compound  space group  case  method  remark  result
a single Cu adatom on Cu(111) with Sb in a quarter of its top layer  -  -  transition-state theory on RPBE with r²SCAN+rVV10's prefactor  not checked against measurements; the added element's arrangement is assumed; the prefactor is assumed, and may be tenfold off  rate per path of the adatom exchange mechanism with a surface-layer atom at 25 °C 560 s⁻¹; rate per path of the adatom exchange mechanism with a surface-layer atom at 100 °C 46000 s⁻¹; rate per path of the adatom exchange mechanism with a surface-layer atom at 250 °C 7.1e+06 s⁻¹; rate per path of the adatom exchange mechanism with a surface-layer atom at 400 °C 1.2e+08 s⁻¹
β-phase Ga$_{2}$O$_{3}$ (C2/m) at a doping level of 3.2×10²¹ cm⁻³ (Ta substituting for 8.33% of the Ga atoms)  -  neutral dopant in a periodic supercell, site coordinated by 6 O, undoped r2SCAN lattice parameters, without SOC  HSE06 on r²SCAN geometries  not checked against measurements; dopant states pin the Fermi level, so the carrier count is an estimate  mean energy of the lowest majority-spin Ta d level in the conduction band (above the valence band edge) 5.78 eV; bottom of the lowest majority-spin Ta d level in the conduction band (above the valence band edge) 5.56 eV; top of the lowest majority-spin Ta d level in the conduction band (above the valence band edge) 5.90 eV; occupation of the lowest majority-spin Ta d state in the CB 33 %; share on Ta of the lowest majority-spin Ta d level in the conduction band 74 %
amorphous InGaZnO$_{4}$  -  O atom (bonded to 2 In and 1 Ga; 3.91 Å from the defect) at interstitial H (charge -1; as H on metal; nearest metals In at 1.8 Å, Zn at 2.0 Å, Ga at 2.9 Å, Ga at 3.0 Å and Ga at 3.2 Å)  DFT-r2SCAN  such values missed their lab check; a learned potential made the glass; usually not the lowest form at this charge; includes a lasting rearrangement of the glass  electric quadrupole coupling constant C_Q of the O-17 nucleus -5.17 MHz; EFG tensor asymmetry 0.65
bixbyite indium oxide  -  In-site vacancy neighboring substitutional Mg on the In site (V$_\text{In}$–Mg$_\text{In}$), charge -1, spin 1/2, on the In site with 6 O at a mean 2.18 Å and the In site with 6 O at a mean 2.19 Å, about C1 symmetry, nucleus: In with 6 O at 2.11 to 2.47 Å, 2.47 Å from the atom with the most spin  DD-PBE0 on HSE06 geometries  -  C$_{Q}$(¹¹⁵In) 289 MHz; atomic spin population (Voronoi partitioning) -0.002 electrons
gaseous bis(tert-butylimido)bis(dimethylamido)molybdenum (Mo(NtBu)2(NMe2)2)  -  Mo atom (bonded to 4 N), gas phase, single molecule  HSE06 ΔSCF on r²SCAN+rVV10 geometries  its lab check passed, but lacked some of these elements; its calibration, in a metal, may not carry over; less sure for a transition metal in a compound  vacuum-referenced Mo 3d5/2 core-level binding energy calibrated against one experimental peak 235.75 eV
clean Cu(100) vs. amorphous SiO$_{2}$ with 4.1 OH/nm²  -  initial uptake of HfCl4 after the inhibitor (dimethylamino)trimethylsilane (100 Pa; a layer with a one-molecule gap in each cell wherever it stays), p$_{precursor}$ = 10 Pa  transition-state theory on rev-vdW-DF2//r²SCAN+rVV10 (no better than guessing on published processes)  this method missed its lab check on sticking probabilities; first steps on ideal surfaces, not a film's selectivity; one patch of a glass that a learned potential made; the limits are for a further step that takes 1 s or no time; the slab has a lower form; this approach missed its lab check on selectivity; uptake on Cu(100) is rough; uptake on SiO2 may be too high  lower limit of log_10[R$_{uptake}$(Cu(100))/R$_{uptake}$(SiO$_{2}$)] at 150 °C -3.4; lower limit of log_10[R$_{uptake}$(Cu(100))/R$_{uptake}$(SiO$_{2}$)] at 250 °C -5.0; upper limit of the log10 uptake-rate ratio Cu(100)/SiO$_{2}$ at 150 °C 3.1; upper limit of the log10 uptake-rate ratio Cu(100)/SiO$_{2}$ at 250 °C 3.4
gas-phase dissociation AlHMe2⁻ → AlMe2⁻ + H  -  -  ωB97M-V//ωB97X-D3(BJ)  not checked against measurements; the ion is at best metastable  energy change on dissociation at 0 K 2.66 eV
clean Mo(110)  -  Cl atom (bonded to Si, and to Mo of the surface; one of 4 alike) of intact adsorbed Si2Cl6, adsorbed at a surface density of 0.89 × 10¹⁴ per cm²  PBEsol ΔSCF on r²SCAN+rVV10 geometries  not checked against measurements; at best metastable, as a reacted form is lower  Cl 2p3/2 CLS vs. Si-bonded Cl in gas-phase Si$_{2}$Cl$_{6}$ (WF of the adsorbate-free surface added) -1.23 eV
t-phase ZrO$_{2}$ (space group P42/nmc) with 12.5 cation% Ga and 12.5 cation% Nb  -  σ = 0, single SQS configuration, Zr$_{24}$Ga$_{4}$Nb$_{4}$O$_{64}$  r²SCAN+rVV10  this method missed its lab check; the tetragonal cell is distorted, and is tetragonal only on average; the cell is held, and may deform if free; linear only in small fields  orientationally averaged static dielectric constant, clamped cell 55.0; ε$_{min}$^S (static, smallest principal value) 18.9; intermediate principal static κ at fixed strain 51.7; largest principal low-frequency dielectric constant, clamped (fixed strain) 94.3
one Mo atom adsorbed on two Cu monolayers grown pseudomorphically on Ir(111)  -  -  r²SCAN+rVV10  this method missed its lab check on metal adatoms; the adatom is metastable, as it's lower once it enters or rearranges the surface; functionals disagree on its spin; the added element's arrangement is assumed  atomic adsorption energy with respect to the isolated atom (negative means binding) -2.523 eV
RuH(PF$_{2}$)$_{2}$(PF$_{3}$)$_{2}$* → RuH(PF$_{2}$)$_{2}$(PF$_{3}$)* + PF$_{3}$* on Ru(0001)  -  -  harmonic transition-state theory on optB88-vdW//rev-vdW-DF2  the same calculation in rev-vdW-DF2 missed its lab check on barriers; a bond is so stretched that an adsorbate may be little more than its pieces; the barrier may be far too high, as the path may not begin at the reactant's lowest pose; the path may not begin at the reactant's pose  decadic logarithm of the forward rate coefficient in s⁻¹ at 200 °C 7.4; decadic logarithm of the forward rate coefficient in s⁻¹ at 300 °C 8.2; decadic logarithm of the forward rate coefficient in s⁻¹ at 400 °C 8.8
o-hafnium oxide  Pca2$_{1}$  Mo interstitial defect (Mo$_\text{i}$)  DFT-r2SCAN  -  d$_{NN}$(Mo–O) at q = +6 1.82 angstrom; d$_{NN}$(Mo–O) at q = +5 1.85 angstrom; d$_{NN}$(Mo–O) at q = +4 1.94 angstrom; d$_{NN}$(Mo–O) at q = +3 2.02 angstrom; d$_{NN}$(Mo–O) at q = +2 2.03 angstrom; d$_{NN}$(Mo–O) at q = +1 2.07 angstrom
SiBr$_{2}$I$_{2}$(ads) → SiBrI$_{2}$(ads) + Br(ads) on Si-terminated Mo$_{3}$Si(110)  -  -  optB88-vdW//rev-vdW-DF2  the same calculation in rev-vdW-DF2 missed its lab check; no saddle, and the path may rise further  top of the proposed energy profile, referenced to the adsorbed reactant 0.22 eV; apparent barrier along the proposed path, referenced to the gas-phase reactant -2.13 eV
the reaction HCOOH* → COOH* + H* on Rh(111)  -  -  RPBE//rev-vdW-DF2  the saddle is mainly another motion than the bond's breaking  activation barrier relative to the adsorbed reactant 0.62 eV; E$_{a}$,app (from the gas-phase reactant) 0.53 eV
4H-silicon carbide  -  Rh interstitial defect (Rh$_\text{i}$), net magnetization 1 μB (q = 0), 0 μB (q = -1)  DD-r²SCAN  such values missed their lab check  reorganisation energy λ for q = 0, starting at the q = -1 equilibrium geometry 0.77 eV; electron–phonon coupling strength (Huang–Rhys factor) in charge state 0, from the geometry of charge state -1 27; effective phonon energy ħΩ in charge state 0, along the 0/-1 configuration coordinate 26 meV; reorganisation energy λ for q = -1, starting at the q = 0 equilibrium geometry 0.63 eV; electron–phonon coupling strength (Huang–Rhys factor) in charge state -1, from the geometry of charge state 0 18; effective phonon energy ħΩ in charge state -1, along the 0/-1 configuration coordinate 31 meV
CoSi2  Fm-3m  Ti on Si's site, rich limits set by the pure elements or spontaneous vacancies, ignoring other compounds  optB86b-vdW on r²SCAN geometries  not checked against measurements  solution energy of Ti under Co-rich conditions, relative to bulk Ti -0.92 eV; solution energy of Ti under Si-rich conditions, relative to bulk Ti -0.25 eV
*Mo(NH)Cl → *MoCl + *NH on β-Mo$_{2}$N(001) (Mo/N-terminated)  -  -  optB88-vdW//rev-vdW-DF2  the same calculation in rev-vdW-DF2 missed its lab check  activation barrier relative to the adsorbed reactant 1.28 eV
anatase TiO$_{2}$ with 1 Ti replaced by Sn in a supercell of 8 formula units  -  (001) thin film, -2% in-plane biaxial strain, P$\bar{4}$2m, ideal anatase cell setting with a ≤ b  DFT-PBEsol  not checked against measurements  cell length a 3.711 angstrom; cell length b 3.711 angstrom; lattice parameter c 10.056 angstrom; unit-cell volume per formula unit (V/Z) 34.63 Å^3
H$_{3}$O⁺-assisted hydrolysis of SiF$_{3}$–CH$_{3}$ (a cluster mimicking low-k organosilica) at the Si–C bond in water  -  1 further explicit water, etchant at 1 mol/L, associative path  ωB97M-V/C-PCM//B3LYP-D4  this method missed its lab check; the change with temperature is unreliable; with so few waters the separated reactants lie too high, so the etchant seems too reactive  common logarithm of the transition-state theory (TST) rate per bond per second in 1 molar etchant at 80 °C -18.9; common logarithm of the transition-state theory (TST) rate per bond per second in 1 molar etchant at 160 °C -14.4
the aqueous cleavage of the Si-H bond of Si(OSiH3)3-H (a cluster model of silicon's native oxide) by HF  -  3 further explicit waters, etchant at 1 mol/L, associative path  DLPNO-CCSD(T)/CBS//B3LYP-D4 plus ωB97M-V/SMD solvation  this method missed its lab check; the change with temperature is unreliable  common logarithm of the transition-state theory (TST) rate per bond per second in 1 molar etchant at 80 °C -2.8
gas-phase dissociative electron attachment e⁻ + SiCl(OMe) → SiCl + OCH3⁻  -  -  PBE0-D3(BJ)//ωB97X-D3(BJ)  not checked against measurements  thermochemical threshold at 0 K 3.18 eV
amorphous In-Ga-Zn-O (In:Ga:Zn = 1:3:2)  -  H atom (neighbours Ga at 1.55 Å (which has 3 O); nearest O at 2.58 and 2.84 Å) at an O vacancy holding one H (charge 0; as H on metal; the missing O was bonded to 3 Ga; nearest metals Ga at 1.7 Å, Ga at 2.0 Å, Ga at 2.1 Å, Ga at 3.4 Å and Ga at 3.6 Å)  HSE06 on r²SCAN geometries  a learned potential made the glass; this form is never the stable one in HSE06  local s spin magnetization inside the PAW sphere 0.015 electrons
Sr5Sn3  I4/mcm  r2SCAN structure  r²SCAN + SOC + Boltzmann transport with a constant mean free path  the same calculation in r2SCAN missed its lab check; the structure isn't fully relaxed; its Fermi surface is small, so slight doping could change this greatly  apparent carrier conc. n$_{Hall}$ at 295 K (from magnitude of avg. R$_{H}$) 0.0755 ×10²² cm⁻³; μ$_{H}$(295 K) per nm of mean free path 2.85 cm²/(V s)
aluminum  Fm$\bar{3}$m  substitutional Be on the Al site at the (111) intrinsic stacking fault  r²SCAN (VASP)  -  V$_{rel}$ (far from the fault) -6.2 Å^3